Computed values

Mn8BC3 (space group No. 89)
functional: PET-OMat-S (machine-learned potential)
remark: doubtful: the cell and its end members may not have kept one structure
ΔE_mix vs. I4/mcm Mn2B and I4/mcm Mn2C: 12.81 meV atom⁻¹